crystal & symmetry & case & theory & remark & result & observed \\
\hline
CdO & #225 & -1.6% axial strain in the [001] direction & r2SCAN-L & - & theoretical band gap Eg 0.00 eV & unstrained CdO (Fm-3m): optical gap 2.5 eV (direct) \\
RbYS2 & #166 & - & HSE06@PBE & - & theoretical min. direct gap 4.051 eV & - \\
Y2ScPt6Pd3 & #12 & (010) in-plane biaxial strain of -1.5% & PBEsol & without LO-TO splitting & highest phonon wavenumber at q = 0 (without LO–TO splitting) 241 1/cm & - \\
Ta4Nb3 & #191 & (0001) in-plane biaxial strain of -3.6% & SCAN & - & theoretical band gap Eg 0.00 eV & - \\
SiO2 & #14 & +1.5% (100) biaxial strain, out-of-plane dimension fixed & PBEsol & - & strain energy -0.477 meV per atom; average in-plane normal stress (+ tensile, − compressive) 0.875 GPa & - \\
Ni4NbV3 & #139 & - & PBEsol & - & C33 353.9 GPa; C44 135.1 GPa; isotropic Poisson ratio (VRH) 0.336; longitudinal acoustic velocity (polycrystalline average) 6.297 km s⁻¹; polycrystalline shear wave velocity 3.129 km s⁻¹; θD from the mean sound velocity 456.0 K & - \\
HPbSeCl & #12 & (001) in-plane biaxial strain of -1.5% & r2SCAN+rVV10 & - & lattice constant a 10.89 Å; b 4.219 Å; cell length c 9.441 Å; density ρ 5.458 g/cc; mean nearest-neighbour distance 2.110 Å; smallest first-neighbour distance of lead 2.752 Å & - \\
GaAl2BAs4 & #156 & - & PET-OMAD-S (machine-learned potential) & without LO-TO splitting & highest phonon wavenumber at q = 0 (without LO–TO splitting) 603 1/cm & - \\